Computed values

SiC3 (P31m); GFN1-xTB (tight binding); energy of mixing from Si and C in the P63/mmc structure 480.2 meV/atom